Calculated properties

Formula & Space group & Case & Functional & Remark & Surface energy per unit area [J m⁻²] \\
\hline
Ge(TeO3)2 & P21/c & (011) surface & r²SCAN & - & 0.56 \\
Sc5TiN6 (131) surface & C2/m, #12 & - & r²SCAN & - & 1.38 \\
SrLaMgTaO6 (001) surface & Pc, #7 & - & r²SCAN & - & 1.40 \\
BaTi2O5 & C2 & (110) surface & r²SCAN & - & 0.87 \\
Nb6AlSn (211) surface & Pm-3, #200 & - & r²SCAN & - & 2.03 \\
LaRh6Si4 (20-21) surface & P-6m2, #187 & - & r²SCAN & - & 1.83 \\
HgCdTeSe & R3m & (02-21) surface & r2SCAN+rVV10 & - & 0.41 \\
Mg(SCN)2 (magnesium thiocyanate) & C2/m, #12 & (111) facet & r²SCAN & - & 0.13 \\
CeMg2Si2-type BaPd2As2 (112) surface & - & - & r²SCAN & - & 0.75 \\
Na3GaS3 (110) surface & P21/c, #14 & - & r²SCAN & - & 0.34 \\
Nd2IrAg & P21/m & (001) surface & r²SCAN & - & 0.98 \\
Bi3InO6 (130) surface & Cmc21, #36 & - & r²SCAN & - & 0.45 \\
W3Al2Si4 (201) surface & C2, #5 & - & r²SCAN & - & 2.28 \\
Ag6Cd & R-3 & (10-10) surface & r²SCAN & - & 0.90 \\
cadmium germanium phosphide chalcopyrite (103) surface & - & - & r2SCAN+rVV10 & - & 0.92 \\
Cu6CdFe2Sn3S12 & I-4 & (105) surface & r²SCAN & may be polar & 0.50 \\
NiCu3 (221) surface & Pm-3m, #221 & no spin & r²SCAN & - & 1.96 \\
HfNbAs (210) surface & Pnma, #62 & - & r²SCAN & - & 1.76 \\
CsLaTe2 (0001) surface & R-3m, #166 & - & r2SCAN+rVV10 & - & 0.42 \\
AgGa5S8 (102) surface & P-4, #81 & - & r²SCAN & - & 0.46 \\
NbMo3 (211) surface & Fm-3m, #225 & - & r2SCAN+rVV10 & - & 3.41 \\
Hg2Ge2AsP3 (10-1) surface & C2, #5 & - & r²SCAN & - & 0.59 \\
Y4Ir7Ga6 & Im-3m & (100) surface & r²SCAN & - & 1.80 \\
Ca7Tl3O2 (100) surface & Cmmm, #65 & - & r2SCAN+rVV10 & - & 0.88 \\